Calculated properties

[r2SCAN meta-GGA] Cu3Sn in #194, under biaxial strain of +2.4% in the (11-20) plane: density of states within about 0.2 eV of the Fermi energy = 0.274 states/eV per atom, E_strain = 6.486 meV atom⁻¹, mean in-plane stress σ∥ (positive = tensile) = 3.306 GPa
[r2SCAN meta-GGA] Ba2AuCuAs2 in P-6m2, at 8 GPa: density of states within about 0.2 eV of the Fermi energy = 0.068 states/eV per atom
[WC] Sc3Ag2 in #139: density of states within about 0.2 eV of the Fermi energy = 1.269 states/eV per atom
[HSE06 hybrid DFT] TaCo2 in #139: density of states within about 0.2 eV of the Fermi energy = 0.317 states/eV per atom, spin polarization near EF = -5.87 %, maximum local spin moment = 1.871 μB
[HSE06 hybrid DFT] Ti2GaC in R3m: density of states within about 0.2 eV of the Fermi energy = 0.219 states/eV per atom, mean magnitude of the group velocity on the Fermi surface = 6.050 10⁵ m/s
[r2SCAN meta-GGA] Ti3Mo3CN2 in #157: density of states within about 0.2 eV of the Fermi energy = 0.390 states/eV per atom
[r2SCAN meta-GGA] MgIr2Ga2 in P4/mbm, at 3 GPa: density of states within about 0.2 eV of the Fermi energy = 0.232 states/eV per atom
[optB88-vdW] YFeIrSi2 in I-4m2, -1% biaxial strain in the (001) plane: density of states within about 0.2 eV of the Fermi energy = 0.467 states/eV per atom
[r2SCAN meta-GGA] NbMoPtAl5 in #25: density of states within about 0.2 eV of the Fermi energy = 0.404 states/eV per atom
[DFT (PBEsol)] TaAg5Zn4 in P4/mmm: density of states within about 0.2 eV of the Fermi energy = 0.374 states/eV per atom, Voigt–Reuss–Hill shear modulus = 40.95 GPa, Hill-averaged Young's modulus = 110.8 GPa, C11 = 187.7 GPa, C12 = 87.65 GPa, C13 = 111.4 GPa
[DFT-LDA] Mg2HfAl in P4/mmm: density of states within about 0.2 eV of the Fermi energy = 0.438 states/eV per atom, mean magnitude of the group velocity on the Fermi surface = 5.260 10⁵ m/s
[DFT (PBEsol)] MgTaRh2 in P4/mmm: density of states within about 0.2 eV of the Fermi energy = 0.803 states/eV per atom, mean magnitude of the group velocity on the Fermi surface = 3.484 10⁵ m/s, Voigt–Reuss–Hill shear modulus = 39.83 GPa, Hill-averaged Young's modulus = 108.5 GPa, C11 = 158.2 GPa, C12 = 104.5 GPa
[HSEsol] Hf3Pt2NiAl3 in #189: density of states within about 0.2 eV of the Fermi energy = 0.190 states/eV per atom
[r2SCAN meta-GGA] HfTiMo2Si4 in #25, at p = 6 GPa: density of states within about 0.2 eV of the Fermi energy = 0.402 states/eV per atom
[DFT-LDA] MnFeCoPt in #119 (remark: not the ground state): density of states within about 0.2 eV of the Fermi energy = 1.483 states/eV per atom, mean magnitude of the group velocity on the Fermi surface = 2.583 10⁵ m/s, spin polarization near EF = 32.25 %, maximum local spin moment = 1.821 μB
[DFT (PBEsol)] Ti3CrAl2C2 in #156 (remark: doubtful: the average over energy may be far from the value at the Fermi level itself, and can even change the other way): density of states within about 0.2 eV of the Fermi energy = 0.432 states/eV per atom
[PBEsol+D3(BJ)] bcc indium: density of states within about 0.2 eV of the Fermi energy = 0.437 states/eV per atom, mean magnitude of the group velocity on the Fermi surface = 15.81 10⁵ m/s, C11 = 51.92 GPa, C12 = 53.90 GPa, C44 = 17.38 GPa
[r²SCAN+rVV10] Sc2GeAt2 in #166, under biaxial strain of -3% in the (0001) plane: density of states within about 0.2 eV of the Fermi energy = 0.163 states/eV per atom
[DFT (PBEsol)] Co6Ru in C2/m: density of states within about 0.2 eV of the Fermi energy = 1.442 states/eV per atom, spin polarization near EF = -32.95 %, maximum local spin moment = 1.710 μB
[DFT (PBEsol)] MgCoIrSn in #216, under biaxial strain of -1.5% in the (110) plane: density of states within about 0.2 eV of the Fermi energy = 0.461 states/eV per atom, mean magnitude of the group velocity on the Fermi surface = 3.892 10⁵ m/s, spin polarization near EF = 38.84 %, maximum local spin moment = 0.335 μB, E_strain = 6.405 meV atom⁻¹, mean in-plane stress σ∥ (positive = tensile) = -4.776 GPa
[DFT (PBEsol)] CdCrRh2 in P4/mmm: density of states within about 0.2 eV of the Fermi energy = 0.827 states/eV per atom, mean magnitude of the group velocity on the Fermi surface = 4.106 10⁵ m/s, Voigt–Reuss–Hill shear modulus = 95.38 GPa, Hill-averaged Young's modulus = 247.8 GPa, C11 = 387.1 GPa, C12 = 90.05 GPa
[r²SCAN+D3(BJ)] VSn2SSe5 in P3m1: density of states within about 0.2 eV of the Fermi energy = 0.291 states/eV per atom, spin polarization near EF = 75.79 %, maximum local spin moment = 1.522 μB
[N12] Nb6GaSn in Pm-3, on the lattice of Nb6GaGe: density of states within about 0.2 eV of the Fermi energy = 1.426 states/eV per atom
[r²SCAN+SOC] Cr3Sn in Pm-3n, on the lattice of Mo3Sn: density of states within about 0.2 eV of the Fermi energy = 1.472 states/eV per atom, maximum local spin moment = 3.313 μB, magnitude of the largest atomic orbital magnetic moment = 0.031 μB
[rev-vdW-DF2] Nb2Se in P4/nmm, -2% biaxial strain in the (001) plane: density of states within about 0.2 eV of the Fermi energy = 0.750 states/eV per atom
[PBEsol+SOC] RuPdCo in P3m1: density of states within about 0.2 eV of the Fermi energy = 1.119 states/eV per atom, maximum local spin moment = 1.921 μB, magnitude of the largest atomic orbital magnetic moment = 0.103 μB
[r²SCAN+rVV10] Mg4IrPtAl2 in #187: density of states within about 0.2 eV of the Fermi energy = 0.422 states/eV per atom
[HSE06 hybrid DFT] Cr4CoNiB4 in #47, under biaxial strain of +2% in the (100) plane: density of states within about 0.2 eV of the Fermi energy = 0.343 states/eV per atom
[DFT-LDA] CdSe in P63/mmc, started as NiAs type: density of states within about 0.2 eV of the Fermi energy = 0.088 states/eV per atom, Voigt–Reuss–Hill shear modulus = 18.03 GPa, Hill-averaged Young's modulus = 50.25 GPa, C11 = 101.9 GPa, C12 = 66.56 GPa, C13 = 61.50 GPa [observed: CdSe (P63mc): shear modulus 15.3 GPa, Young's modulus 41 GPa (polycrystal, 298 K)]
[r2SCAN meta-GGA] Mn2Ni3 in #139 (remark: not the ground state): density of states within about 0.2 eV of the Fermi energy = 0.661 states/eV per atom, spin polarization near EF = -54.79 %, maximum local spin moment = 3.753 μB
[MGGAC] Hf5Ir in Cmmm, at 4 GPa: density of states within about 0.2 eV of the Fermi energy = 1.082 states/eV per atom
[DFT (PBEsol)] MoIrCuAl5 in #156: density of states within about 0.2 eV of the Fermi energy = 0.571 states/eV per atom